DFT results

Si(OEt)4 adsorbed on bare Ti(0001), undissociated, 0.84 molecules/nm² by r2SCAN+rVV10 (remark: the slab's magnetism is unchecked; the slab's magnetism is probably much exaggerated; at best metastable, as a reacted form is lower in r2SCAN+rVV10) → work function change on adsorption -1.32 eV, magnitude of the adsorbate's Hirshfeld spin moment 0.64 μB